According to optB88-vdW, Ag3Sb (Pmmn, orthorhombic) has an electronic density of states near the Fermi level (within about 0.2 eV) of 0.223 states/eV per atom.